Q: What does r²SCAN give for Sr3PbS4 (P4/mmm)?
A: The mean atomic volume is 27 A^3/atom.